First-principles data

Task: estimate the DFT (r2SCAN) result for NbW₂Mo₉ [No. 71].
Answer: density ρ 11.56 g/cc, mean NN distance 2.722 Å, length of lattice vector a 4.478 Å, length of lattice vector b 8.947 Å, c 9.498 Å and average distance d_avg from Nb to the 8 nearest atoms 2.756 Å

Q: What does DFT (r2SCAN) give for Cs₂CuCl [No. 63]?
A: The density ρ is 3.587 g/cc, the mean NN distance is 3.184 Å, the length of lattice vector a is 5.169 Å, the length of lattice vector b is 28.08 Å, the c is 4.655 Å and the mean bond length between the Cu site and its 2 nearest neighbours is 2.423 Å.

Task: estimate the DFT (PBEsol) result for NaBaScWO₆ [No. 216].
Answer: density ρ 6.208 g/cc, mean NN distance 2.126 Å, length of lattice vector a 8.036 Å and mean bond length between the Sc site and its 6 nearest neighbours 2.091 Å

Q: What does DFT (r2SCAN) give for Sc₃PtGa₃Si₂ [No. 189]?
A: The density ρ is 6.492 g/cc, the mean NN distance is 2.613 Å, the length of lattice vector a is 6.602 Å, the c is 4.033 Å and the mean bond length between the Pt site and its 9 nearest neighbours is 2.656 Å.

Q: What does DFT (r2SCAN) give for YPt₄CuGa₂ [No. 123]?
A: The density ρ is 14.13 g/cc, the mean NN distance is 2.718 Å, the length of lattice vector a is 4.121 Å, the c is 7.420 Å and the mean bond length between the Pt site and its 13 nearest neighbours is 2.863 Å.

Task: estimate the DFT (r2SCAN) result for Ga₄AsSb₃ [No. 25].
Answer: density ρ 5.482 g/cc, mean NN distance 2.561 Å, length of lattice vector a 4.261 Å, length of lattice vector b 8.524 Å, c 5.996 Å and mean bond length between the Ga site and its 4 nearest neighbours 2.607 Å

Task: estimate the DFT (r2SCAN) result for Sb (antimony) [No. 139].
Answer: density ρ 7.239 g/cc and mean bond length between the Sb site and its 12 nearest neighbours 3.454 Å
In experiments on Sb (alpha (grey), rhombohedral, R-3m), the density is 6.68 g/cm³ (298 K).

Task: estimate the DFT (r2SCAN) result for Ni₂AuAg [No. 225].
Answer: density ρ 12.67 g/cc, mean NN distance 2.619 Å, length of lattice vector a 6.049 Å and mean bond length between the Ag site and its 8 nearest neighbours 2.619 Å

Task: estimate the DFT (r2SCAN) result for Ga₂Al₂P₃N [No. 156].
Answer: density ρ 3.459 g/cc, mean NN distance 2.190 Å, length of lattice vector a 3.707 Å, c 12.12 Å and mean bond length between the N site and its 4 nearest neighbours 2.124 Å

Q: What does DFT (r2SCAN) give for IrGaAl₂ [No. 63]?
A: The density ρ is 8.619 g/cc, the mean NN distance is 2.578 Å, the length of lattice vector a is 3.052 Å, the length of lattice vector b is 9.426 Å, the c is 8.461 Å and the mean bond length between the Ir site and its 9 nearest neighbours is 2.606 Å.

Q: What does hybrid DFT (HSE06) give for Hg3Mg3ZnSe7 [R3]?
A: The density ρ is 5.655 g/cc, the mean NN distance is 2.560 Å, the length of lattice vector a is 11.24 Å, the c is 10.41 Å, the average distance d_avg from Zn to the 4 nearest atoms is 2.483 Å and the average distance d_avg from Mg to the 4 nearest atoms is 2.579 Å.

Task: estimate the DFT (r2SCAN) result for Sr₂NaLaIr [No. 123].
Answer: density ρ 4.342 g/cc, mean NN distance 3.126 Å, length of lattice vector a 6.097 Å, c 5.446 Å and mean bond length between the Na site and its 12 nearest neighbours 4.162 Å

Task: estimate the DFT (r2SCAN) result for NbPt₃ [No. 194].
Answer: density ρ 17.99 g/cc, mean NN distance 2.759 Å, length of lattice vector a 5.569 Å, c 4.663 Å and average distance d_avg from Nb to the 12 nearest atoms 2.803 Å

Task: estimate the DFT (r2SCAN) result for TiPt₃ [No. 139].
Answer: density ρ 17.39 g/cc, mean NN distance 2.757 Å, length of lattice vector a 3.899 Å, c 7.953 Å and mean bond length between the Ti site and its 12 nearest neighbours 2.775 Å

Q: What does DFT (r2SCAN) give for AgIn₂ [No. 129]?
A: The density ρ is 8.198 g/cc, the mean NN distance is 3.041 Å, the length of lattice vector a is 3.323 Å, the c is 12.38 Å and the mean bond length between the Ag site and its 9 nearest neighbours is 2.958 Å.

Q: What does hybrid DFT (HSE06) give for Cs5F4Br [C2/m]?
A: The density ρ is 4.104 g/cc, the mean NN distance is 3.025 Å, the length of lattice vector a is 14.42 Å, the length of lattice vector b is 4.382 Å, the c is 11.72 Å and the conventional unit cell angle β is 116.3 °.

Q: What does DFT (r2SCAN) give for Ba2CaH6 [P-3m1]?
A: The density ρ is 3.662 g/cc, the mean NN distance is 2.332 Å, the length of lattice vector a is 6.181 Å, the c is 4.396 Å and the mean bond length between the Ca site and its 6 nearest neighbours is 2.228 Å.

Task: estimate the DFT (r2SCAN) result for PdNiGe₂Si₂ [No. 166].
Answer: density ρ 6.481 g/cc, mean NN distance 2.442 Å, length of lattice vector a 4.049 Å, c 19.85 Å and mean bond length between the Pd site and its 8 nearest neighbours 2.514 Å

Task: estimate the DFT (r2SCAN) result for Li₂CaMgBrCl₅ [No. 1].
Answer: density ρ 2.489 g/cc, mean NN distance 2.519 Å, length of lattice vector a 6.504 Å, length of lattice vector b 6.548 Å, c 7.037 Å and average distance d_avg from Cl to the 4 nearest atoms 2.626 Å

Task: estimate the DFT (r2SCAN) result for MnCoRuSn [No. 47].
Answer: density ρ 9.602 g/cc, mean NN distance 2.656 Å, average distance d_avg from Co to the 14 nearest atoms 2.833 Å and average distance d_avg from Ru to the 14 nearest atoms 2.833 Å

Task: estimate the DFT (r2SCAN) result for YMoSn [No. 129].
Answer: density ρ 7.463 g/cc, mean NN distance 2.900 Å, length of lattice vector a 4.099 Å, c 8.042 Å and mean bond length between the Sn site and its 9 nearest neighbours 2.967 Å

Task: estimate the DFT (PBEsol) result for Li₂Au₂SnPbO₄ [No. 5].
Answer: density ρ 8.615 g/cc, mean NN distance 1.969 Å, length of lattice vector a 8.379 Å, length of lattice vector b 8.073 Å, c 6.086 Å and conventional unit cell angle β 131.7 °

Task: estimate the DFT (r2SCAN) result for TaNb₅Mo₄Rh₂ [No. 139].
Answer: density ρ 10.38 g/cc, mean NN distance 2.754 Å, length of lattice vector a 4.554 Å, c 19.06 Å, average distance d_avg from Ta to the 14 nearest atoms 2.969 Å and average distance d_avg from Nb to the 14 nearest atoms 2.959 Å

Task: estimate the DFT (r2SCAN) result for Sr4CdSnP2As2 [Pm].
Answer: density ρ 4.341 g/cc, mean NN distance 2.747 Å, length of lattice vector a 7.787 Å, length of lattice vector b 4.328 Å, c 9.607 Å and conventional unit cell angle β 110.4 °

Task: estimate the DFT (r2SCAN) result for Ti₄WRu [No. 123].
Answer: density ρ 8.323 g/cc, mean NN distance 2.676 Å, length of lattice vector a 3.141 Å, c 9.637 Å and mean bond length between the Ti site and its 14 nearest neighbours 2.935 Å

Q: What does DFT (r2SCAN) give for Li₂Al₂Se₃Te [No. 5]?
A: The density ρ is 3.616 g/cc, the mean NN distance is 2.466 Å, the length of lattice vector a is 12.42 Å, the length of lattice vector b is 5.949 Å, the c is 6.067 Å and the conventional unit cell angle β is 117.7 °.

Q: What does DFT (r2SCAN) give for Cu2NiSnS4 [I-4]?
A: The density ρ is 4.712 g/cc, the mean NN distance is 2.280 Å, the length of lattice vector a is 5.370 Å, the c is 10.58 Å and the mean bond length between the Ni site and its 4 nearest neighbours is 2.243 Å.

Q: What does DFT (r2SCAN) give for HfTi₂WN₄ [No. 25]?
A: The density ρ is 10.55 g/cc, the mean NN distance is 2.137 Å, the length of lattice vector a is 2.949 Å, the length of lattice vector b is 5.380 Å, the c is 5.102 Å and the mean bond length between the Ti site and its 6 nearest neighbours is 2.170 Å.

Task: estimate the DFT (r2SCAN) result for Ti3Ru2Au [P4/mmm].
Answer: density ρ 9.805 g/cc, mean NN distance 2.678 Å, length of lattice vector a 3.052 Å, c 9.865 Å and mean bond length between the Au site and its 8 nearest neighbours 2.850 Å

Task: estimate the DFT (r2SCAN) result for C₂Ge₇Si₃ [No. 156].
Answer: density ρ 4.660 g/cc, mean NN distance 2.212 Å, length of lattice vector a 3.695 Å, c 18.59 Å and mean bond length between the C site and its 4 nearest neighbours 2.160 Å

Task: estimate the rVV10 result for HgHCl [No. 1].
Answer: density ρ 5.684 g/cc, mean NN distance 2.013 Å, length of lattice vector a 3.910 Å, length of lattice vector b 3.929 Å, c 10.37 Å and mean bond length between the Cl site and its 9 nearest neighbours 3.095 Å

Task: estimate the DFT (PBEsol) result for Ag₂PbGeS₂Se₂ [No. 5].
Answer: density ρ 6.373 g/cc, mean NN distance 2.414 Å, length of lattice vector a 10.46 Å, length of lattice vector b 6.799 Å, c 6.751 Å and conventional unit cell angle β 128.8 °